Simulation summary

crystal & theory & areal energy density of the interface [J/m²] \\
\hline
lead/InGaP2(001) contact & r²SCAN & 0.58 \\
MoAl5/aluminum arsenide (001) contact & r²SCAN & 1.28 \\
Hf2Cu/β-Ga2O3(010) contact & r²SCAN & -1.89 \\
NbCr2/Cd2SeTe(001) contact & r²SCAN & 0.64 \\